Computed values

At the level of a collision-limit estimate on CCSD(T)//PBE0-D3(BJ), the gas-phase reaction [AlH2Me]2 → 2 AlH2Me (remark: not checked against measurements) shows a log10 of an upper bound on the high-pressure rate constant in s⁻¹ (200 °C) of 2.9, a log10 of an upper bound on the high-pressure rate constant in s⁻¹ (300 °C) of 5.6 and a log10 of an upper bound on the high-pressure rate constant in s⁻¹ (400 °C) of 7.6.

According to PBEsol ΔSCF on r2SCAN+rVV10 geometries, a C atom (bonded to H, N and 2 C; C-N 1.47 Å, C-C 1.54 Å) of intact adsorbed SiH3(NiPr2) on hydroxylated m-ZrO<sub>2</sub>(-111) at a bridging OH coverage of 4.5 nm⁻² (adsorbed at an areal density of 0.75/nm²) (remark: not checked against measurements; a bond of the surface opens) has a core-level C 1s binding-energy shift (relative to C bonded to H, N and 2 C in gaseous SiH3(NiPr2), 1.47, 1.53 and 1.53 Å from its heavy neighbours) of -1.39 eV.

According to rev-vdW-DF2, the band of the Mo-O stretch of O bonded to Mo and Ru (one mode per cell) at the reacting site after the step MoO2Cl* → MoO2* + Cl* (earlier: MoO2Cl2 dissociates at its bond to Cl) on bare Ru(0001) (1.0 nm² cell) (remark: such values missed their lab check in r2SCAN+rVV10; the product may have lower forms) has a harmonic wavenumber of 731 cm-1.

According to r2SCAN + transition-state theory, interstitial hydrogen in amorphous indium tungsten zinc oxide (In:W:Zn = 3:1:2) (sample #3, 155 atoms) (remark: a learned potential made the glass; the activation energy is too high, to judge by measurements on In-Ga-Zn oxides) has a log10 of the defect's diffusivity in cm²/s (at 100 °C, Fermi level at the conduction band minimum, with trapping at charge -1) of -18.1, a log10 of the defect's diffusivity in cm²/s (at 200 °C, Fermi level at the conduction band minimum, with trapping at charge -1) of -14.6, a log10 of the defect's diffusivity in cm²/s (at 300 °C, Fermi level at the conduction band minimum, with trapping at charge -1) of -12.4 and a log10 of the defect's diffusivity in cm²/s (at 400 °C, Fermi level at the conduction band minimum, with trapping at charge -1) of -10.8.

At the r2SCAN+rVV10 level, CoSi<sub>2</sub>(111) with an Si-Co-Si surface trilayer, originally bare, with an adsorbed S density of 3.6 atoms nm⁻² (cell area 1.10 nm²) (remark: a rebuilt layer, which a real surface needn't reach) shows a mean Bader charge before the modification (surface Co bonded to 1 S of the added atoms) of -1.02 e, a mean Bader charge after the modification (surface Co bonded to 1 S of the added atoms) of -0.70 e, a mean length of the intact back bonds to Si before the modification (surface Co bonded to 1 S of the added atoms) of 2.290 Å and a mean length of the intact back bonds to Si after the modification (surface Co bonded to 1 S of the added atoms) of 2.311 Å.

At the DFT (r2SCAN) level, an O atom (bonded to 1 In and 2 Zn at 1.93 to 2.06 Å) in amorphous In-Ga-Zn-O (In:Ga:Zn = 3:2:1) (quenched structure 4, no defects) (remark: such values missed their lab check; a learned potential made the glass) shows a quadrupole coupling C_Q of ¹⁷O of 3.59 MHz and a field-gradient asymmetry η of 0.60.

At the DFT (r2SCAN) level, an In atom (bonded to 5 O; 2.28 Å from the defect) at an O vacancy (charge +2; the missing O was bonded to 4 In; nearest metals In at 2.3 Å, In at 2.5 Å, In at 2.7 Å, In at 2.8 Å and Zn at 3.1 Å) in amorphous indium-zinc oxide (1:1 In:Zn) (remark: such values missed their lab check, which had only other elements; a learned potential made the glass; includes a lasting rearrangement of the glass) shows a quadrupole coupling C_Q of ¹¹⁵In of 177 MHz and a field-gradient asymmetry η of 0.28.

At the ωB97M-V/SMD//B3LYP-D4 level, Si-Si bond cleavage in SiH<sub>2</sub>F-SiH<sub>3</sub> (a cluster model of silicon) by NH<sub>2</sub>O⁻ in aqueous solution (3 extra explicit H2O, [etchant] = 1 M, associative pathway) (remark: this method missed its lab check; the change with temperature is unreliable; rough, as its top isn't a saddle) shows a Gibbs energy barrier at 80 °C (largest rise from the reactants or any minimum reached first, even off the path) of 76.7 kJ/mol and a log10 of the Eyring rate per bond in s⁻¹ (80 °C, 1 mol/L of etchant) of 1.5.

According to r2SCAN+rVV10 on r2SCAN geometries, one impact of a neutral 25 eV Ar atom on α-quartz SiO<sub>2</sub>(0001) with 9.7 geminal silanols per nm² plus 2.8 HF per nm² (incident along the normal, on a line that passes 1.49 Å from H 2.4 Å above the top and 1.65 Å from O 1.6 Å above the top, slab at 0 K) (remark: not checked against measurements; a longer run might end differently; one trajectory, not a mean) has a lasting energy change (of the relaxed slab and whatever left it, at rest, over the untouched slab and the free projectile) of 1.46 eV.

At the r2SCAN with HSE06 band edges level, interstitial Mo in InAlP2 [P-4m2] (remark: a lower state may be missing) shows a zero phonon line (hole capture at charge 0) of 1.16 eV, a relaxation energy (hole capture at charge 0) of 0.17 eV, a mean phonon energy (hole capture at charge 0) of 29 meV, a lower bound on the Huang Rhys factor (hole capture at charge 0) of 6.1, a classical barrier to nonradiative capture (hole capture at charge 0) of 1.39 eV and an emission width at 300 K (hole capture at charge 0) of 0.23 eV.

At the HISS level, N on O's site in cubic Sc2O3 [Ia-3] (net spin 1 μB at charge 0 and 0 μB at charge -1) (remark: such values missed their lab check) shows a vertical emission energy if radiative (electron capture at charge 0) of 2.44 eV, a vertical photoionization energy (electron release from charge -1) of 4.96 eV, a vertical emission energy if radiative (hole capture at charge -1) of 1.69 eV and a vertical photoionization energy (hole release from charge 0) of 4.21 eV.

At the TASK level, Si<sub>3</sub>N<sub>4</sub>/GaN(1-100) interface with a nearby nitrogen vacancy (0.5 Å from interface 2 on the GaN side, at a site with 3 Ga and 1 Si nearest neighbours) (remark: one site in one model; the same calculation in HSE06 missed its lab check) shows a transition level above valence band of GaN (+1/0) of 1.92 eV and a transition level above valence band of GaN (0/-1) of 2.00 eV.